r2SCAN+rVV10 gives cubic Ga₃NaTe₅ (P2₁3) a computed E_gap of 1.33 eV.
HSE06 hybrid DFT predicts that orthorhombic HgSrS₂ (Pnma) has a computed E_gap of 3.11 eV.
HSEsol gives orthorhombic ZnMg₂O₃ (Pnma) a computed E_gap of 4.48 eV.
HSE06 hybrid DFT predicts that cubic Ta₂MgN₄ (Fd3̄m) has a computed E_gap of 1.27 eV.